Calculated properties

We ran r²SCAN with HSE06 band edges on substitutional Li on the Zn site in barium zincate (space group P3_121, no. 152) and found that its number of singly occupied orbitals in the +1 charge state is 0.00, its number of singly occupied orbitals in the 0 charge state is 1 and its number of singly occupied orbitals in the -1 charge state is 0.00.
We ran r²SCAN on the (1 0 0) surface of Sr2ScO3F (space group P4/nmm, no. 129) (top layer Sr2ScO3F, then Sr2ScO3F, from the bulk band edges) and found that its ionisation energy is 4.35 eV.